{"formula": "rhombohedral Sc₂Au₂Cd₃", "sg": "R3̄m", "case": "-3.6% biaxial strain in the (0001) plane", "xc": "r2SCAN", "mean atomic volume [A^3/atom]": 19.8}
{"formula": "monoclinic Li₂CdSiS₂Se₂", "sg": "C2", "xc": "PBEsol", "mean atomic volume [A^3/atom]": 21.7}
{"formula": "tetragonal MnFe₄Pt₁₅", "sg": "P4/mmm", "xc": "r2SCAN", "mean atomic volume [A^3/atom]": 14.8}
{"formula": "cubic BeHg₃S₄", "sg": "P4̄3m", "case": "-1.2% biaxial strain in the (001) plane", "xc": "HSE06", "mean atomic volume [A^3/atom]": 22.3}